Computed values

## baddeleyite (O2Zr), F_i–Hf_Zr center
HSE results
remark: Hf_Zr–F_i can rearrange into a lower defect; shallow levels aren't counted
minimum stable charge: -1 e

## m-HfO2, Sn_Hf–S_O center
HSE results
remark: a level of S_O–Sn_Hf may be missing; shallow levels aren't counted
minimum stable charge: -2 e

## alpha-quartz O2Si (P3221, #154), Na_i–B_Si center
HSE results
remark: the host may rearrange around B_Si–Na_i(-2); some electrons of B_Si–Na_i(-2) may be the host's own; shallow levels aren't counted
minimum stable charge: -2 e